compound, symmetry, system, functional, result
silver cadmium iodide, I-42m, p-type transport, HSE06 with spin–orbit coupling, Seebeck coefficient at 300 K (doping 1e+18 per cm³) 501 μV/K; Seebeck coefficient at 300 K (doping 1e+19 per cm³) 311 μV/K; Seebeck coefficient at 300 K (doping 1e+20 per cm³) 153 μV/K; Seebeck coefficient at 300 K (doping 1e+21 per cm³) 46 μV/K
K2ZnGe2O6, C2221, free carriers (electrons), HSE06 with spin–orbit coupling, Seebeck coefficient at 300 K (doping 1e+18 per cm³) -382 μV/K; Seebeck coefficient at 300 K (doping 1e+19 per cm³) -193 μV/K; Seebeck coefficient at 300 K (doping 1e+20 per cm³) -57 μV/K